Computed values

Formula & Case & Functional & Remark & Reaction energy ΔE for taking up the ligand [eV] \\
\hline
ZnF2 (101) & reaction Zn(CH3)* + F* + CH4(g) → Zn(CH3)2* + HF(g) at a top Zn atom (originally bonded to 5 F), lateral cell area of 1.32 nm² & RPBE//r2SCAN+rVV10 & not checked against measurements; a state may be metastable & 2.02 \\
amorphous ZrF4 model & reaction ZrH3* + F* + H2(g) → ZrH4* + HF(g) at a top Zr atom (originally bonded to 6 F), lateral cell area of 1.39 nm² & HSE06-D3(BJ)//r2SCAN+rVV10 & not checked against measurements; one site of one small amorphous model & 1.93 \\